First-principles data

[PET-OMAD-S (machine-learned potential)] GaAl4P3As2(100) surface (Imm2), t_film = 7.9 Å: specific surface energy = 0.88 J m-2